First-principles data

r²SCAN+rVV10 run on isobutane adsorbed on α-cristobalite SiO2(101) with 4.9 single silanols per nm², coverage 0.61 × 10¹⁴ cm⁻², molecular state finished: distortion energy of the surface on adsorption = 0.01 eV, distortion energy of the adsorbate, E_dist,ads = 0.01 eV, adsorbate-surface interaction energy relative to the deformed fragments = -0.38 eV, dispersion component of the adsorption energy from the nonlocal correlation functional = -0.24 eV